Q: What does HSE06+D3(BJ) give for AsP2S6 (P-31m) (remark: doubtful: it includes the strain energy of another functional's geometry)?
A: The energy of mixing from AsS2 and PS2 in the P-3m1 structure is -23.15 meV/atom.